Simulation summary

The 193Ir Mössbauer spectrum of tetragonal HfIr3Al2 (space group P4/mmm) was studied in r²SCAN, where its mean isomer shift against Ir metal equals 0.12 mm/s.